formula	space group	theory	mean atomic volume [A^3/atom]
orthorhombic AlRe2EuC	Cmcm	PBE+U	17.0